Calculated properties

InGa3AlP5 (Imm2) by SevenNet-0 (machine-learned potential) (remark: without LO-TO splitting) => highest-frequency Γ mode without LO–TO splitting 392 1/cm